Calculated properties

We ran optB88-vdW//rev-vdW-DF2 on the reaction Co(acac)2* → Co(acac)* + acac* on Al/Co-terminated CoAl(110) (acac: acetylacetonate) (remark: this method puts whole depositions too far uphill; the program warned about an electronic state) and found that its ΔE$_{rxn}$ (species adsorbed separately) is -0.24 eV.

We ran HSE on a vanadium dopant on a gallium site in ZB GaAs (charge -1, spin 3/2, about C3v symmetry, nucleus: V with 4 As at 2.50 to 2.51 Å, part of the defect and with the most spin) (remark: transition-metal guests' couplings missed their lab check; the orbital term is left out, and may be large) and found that its isotropic part of the ⁵¹V A tensor is -54.5 MHz and its vanadium-51 axial hyperfine parameter b (with A∥ = a + 2b) is 11.4 MHz.

When an O atom (bonded to H and C, and to Ti of the surface; donating an H bond to O) of intact adsorbed iPrOH on TiO$_2$(101) (anatase, clean surface) (coverage 0.86 per nm²) is calculated with r2SCAN on r2SCAN+rVV10 geometries, the Bader charge on O in the ground state is -1.20 e, the atoms-in-molecules (AIM) charge on O with the core vacancy present and its charge counted is -0.76 e and the screening electrons gained by the adsorbate with the core hole (Bader count, which overstates charge transfer) is 0.15.

When an O atom (bonded to 2 Ga and 1 Zn; 1.96 Å from the defect) at interstitial H (charge -1; as a hydroxyl; nearest metals Zn at 2.6 Å, Zn at 2.7 Å, Ga at 2.7 Å, In at 2.8 Å and Ga at 2.9 Å) in amorphous In-Ga-Zn oxide (In:Ga:Zn = 1:3:2) is calculated with LAK on r2SCAN geometries (remark: such values missed their lab check; a learned potential made the glass; metals trap two of the electrons, and in HSE06 such forms are almost never as stable as charge +1), the ¹⁷O NMR quadrupolar coupling parameter C_Q is 4.90 MHz.

We ran rev-vdW-DF2 with HSE06 band edges on chlorine at an interstitial site in galena (PbS) (Fm-3m, cubic) (with the pure elements as reservoirs) (remark: a lower state may be missing; the guest may have taken a host atom's site; not checked against measurements) and found that its formation energy (E$_F$ = E$_g$/2) is 0.75 eV and its thermodynamically stable charge state at E$_F$ = E$_{VBM}$ + E$_g$/2 is 1 e.

When an O atom (bonded to 3 Ga; 2.56 Å from the defect) at an O vacancy holding one H (charge -1; as H on metal; the missing O was bonded to 4 Ga; nearest metals Ga at 1.4 Å, Ga at 1.8 Å, Ga at 2.3 Å, Ga at 2.5 Å and Ga at 3.3 Å) in amorphous In-Ga-O with In:Ga = 1:5 is calculated with LAK on r2SCAN geometries (remark: such values missed their lab check; a learned potential made the glass; it may ionize in a larger cell; metals trap two of the electrons, and in HSE06 such forms are almost never as stable as charge +1; the sign means little, as η is near 1), the ¹⁷O NMR quadrupolar coupling parameter C_Q is -4.49 MHz.

We ran RPBE ΔSCF on r2SCAN+rVV10 geometries on a Si atom (bonded to 2 H and 2 Cl, and to N of the surface) of intact adsorbed SiH2Cl2 on distorted cubic TaN(100) without adsorbates (coverage 0.65 per nm²) (remark: not checked against measurements; the thin slab distorts; the surface is metastable, as it has a lower form; the slab is probably too thin, so it may be 0.4 eV off; at best metastable, as a reacted form is lower) and found that its work-function-corrected Si 2p3/2 BE shift (adsorbate-free surface Φ added) relative to Si coordinated by 2 H and 2 Cl in gas-phase SiH$_2$Cl$_2$ is -3.46 eV.

We ran optB86b-vdW on r2SCAN geometries on vacancy-mediated iridium diffusion in ScAl (Pm-3m, cubic) (on Al's site, paired with a vacancy of Al) (remark: not checked against measurements; the whole cell distorts, so it may depend on the cell's size; an upper bound; activation energies built on it missed their lab check) and found that its barrier to long-range 3D migration is 2.62 eV and its highest saddle-point energy for solute jumps, relative to the most stable solute–vacancy pair is 2.57 eV.

When the band of the antisymmetric C-H stretch of CH3 bonded to N (the 3rd highest in wavenumber of 3 such; one mode per cell) at the reacting site after the step SiMe3(NMe2) → SiMe3* + NMe2* on pristine (0001) face of beta-Si$_3$N$_4$ (1.5 nm² cell) is calculated with rev-vdW-DF2 (remark: not checked against measurements; the product may have lower forms), the per-cell infrared absorption intensity for light polarized normal to the surface is 2.8 km/mol.

We ran HSE06 on r2SCAN geometries on the recoil ejection of HfS4 from the surface of S-substituted reconstructed clean monoclinic HfO$_2$(001), with 8.5 S per nm² on O sites (kick along the outward normal to the group HfS4 as a whole with ligands that it shared with its neighbours, which has 2 Hf-O and 7 S-Hf bonds to the surface and whose Hf lies 1.38 Å below the highest atom, 1.06 nm² cell at 0 K) (remark: not checked against measurements) and found that its single-point removal energy of neutral HfS$_4$ with no geometry optimization is 20.37 eV.

We ran ωB97M-V//ωB97X-D3(BJ) on the protonolysis reaction WBr5(g) + H2O2(g) → W(OOH)Br4(g) + HBr(g) (remark: this method missed its lab check on transition metals' reaction enthalpies; strong spin-orbit coupling is left out) and found that its heat of reaction ΔH at 298 K is -28.2 kJ mol⁻¹, its Gibbs free energy of the products relative to the reactants at 100 °C and 1 bar is -21.2 kJ mol⁻¹, its Gibbs free energy of the products relative to the reactants at 200 °C and 1 bar is -19.6 kJ mol⁻¹, its Gibbs free energy of the products relative to the reactants at 300 °C and 1 bar is -18.1 kJ mol⁻¹ and its Gibbs free energy of the products relative to the reactants at 400 °C and 1 bar is -16.8 kJ mol⁻¹.

We ran r2SCAN+rVV10 on rescaled r2SCAN geometries on C trapped at a vacancy of Ni in NiSi (Pnma) (C next to 4 Si and 1 Ni, including the vacancy's formation, C taken from diamond, removed Ni referred to the pure element) (remark: not checked against measurements) and found that its solution energy without ZPE correction is 3.39 eV.

When Si$_2$Cl$_6$* → 2 SiCl$_3$* over Si-terminated NbSi$_2$(10-12) bearing 3.3 N(CH$_3$)$_2$ per nm² (1.53 nm² cell) is calculated with harmonic transition-state theory on r2SCAN+rVV10//rev-vdW-DF2 (remark: the same calculation in rev-vdW-DF2 missed its lab check on clean surfaces' barriers; the surface itself rearranges; the layer rearranges into a higher form than its reference, and a lower one may exist; the search may have missed a lower arrangement of the layer; a lower path, on which other bonds change too, may exist; only an estimate, as no saddle converged; may be too fast, as any rise to the separated fragments isn't counted), the log10 γ (reaction probability per gas-phase collision with the surface, no blocking by the layer, 300 °C) is -17.6.

When the HF-assisted oxidation by H$_2$O$_2$ in water of the Ge-Si bond in a Ge(SiH$_3$)$_2$(OH)-SiH$_3$ cluster representing SiGe (3 further explicit waters, etchant at 1 mol/L, its parts already together, multistep oxidation) is calculated with LC-ωPBE-D3(BJ)/SMD//B3LYP-D4 (remark: this method missed its lab check), the G(product complex) − G(separated reactants) at 25 °C is -424.9 kJ mol⁻¹.

When the aqueous cleavage of the Y-O bond of Y(OH)2(H2O)-OSi(OH)3 (a cluster model of a silicate of Y) by HF with H3O⁺ (3 further explicit waters, etchant at 1 mol/L, its parts already together, a path on which the metal first binds the new group) is calculated with r2SCAN-D4/SMD//B3LYP-D4 (remark: this method missed its lab check; the change with temperature is unreliable; the metal has fewer neighbors than in many solids, so may react far more easily than its film; the metal may hold too few waters; ωB97M-V's barriers on metals are below measured ones; forms with a further bridge, which can be much lower, were left out), the per-bond log10 TST rate (rate in s⁻¹) for 1 M preassociated etchant at T = 80 °C is 6.4.

When the gas-phase dissociative electron attachment e⁻ + SnMe(OMe)2 → Sn(OMe)2⁻ + CH3 is calculated with CCSD(T)//ωB97X-D3(BJ) (remark: not checked against measurements), the thermochemical threshold E$_{th}$(0 K) is 0.06 eV.